DFT results

Si vacancy plus 3 H atoms near the interface of Si$_{2}$N$_{2}$O on an Si(001) substrate, 3.5 Å into the Si from interface 1 by DFT-r2SCAN (remark: one site in one model; a broken-symmetry spin state; an unsure charge correction; not checked against measurements) → E$_{b}$ relative to 3 free H atoms (positive if bound), at fixed charge q = +1 10.98 eV, E$_{b}$ relative to 3 isolated H atoms (E$_{b}$ > 0 if bound), E$_{F}$ at the valence band maximum of Si 10.86 eV, E$_{b}$ relative to 3 isolated H atoms (E$_{b}$ > 0 if bound), E$_{F}$ at midgap of Si 10.48 eV
a Si vacancy with added 3 H near the interface of SiO2 on the polar faces of 4H-SiC, 0.7 Å into the 4H-SiC from interface 1, the Si face, (0001), of 4H-SiC against SiO2 by DFT-r2SCAN (remark: one site in one model; includes a wider rearrangement of the stack; its rebonding leaves an atom further out short of a bond; a broken-symmetry spin state; not checked against measurements) → E$_{b}$ relative to 3 free H atoms (positive if bound), at fixed charge q = -1 12.05 eV
Ga vacancy containing 3 extra H near the interface of an amorphous Al$_{2}$O$_{3}$ film on amorphous InGaZnO$_{4}$, 2.2 Å into the amorphous InGaZnO4 from interface 1 by HISS (remark: one site in one model; includes a wider rearrangement of the stack; the passivant doesn't stay bonded at the defect; the defect moves or rebonds away from this site; its depth differs with its charge; not checked against measurements) → E$_{b}$ relative to 3 free H atoms (positive if bound), at fixed charge q = 0 13.29 eV